{"compound": "B1 Mg1 Na1 O3", "space_group": "C2/c, No. 15", "method": "HSE06@PBE", "computed electronic band gap [eV]": 5.36}
{"compound": "hafnium tantalum selenide Hf2TaSe6", "system": "freestanding sheet, in-plane strain: +0.8%, biaxial", "method": "PBE", "computed electronic band gap [eV]": 0.00}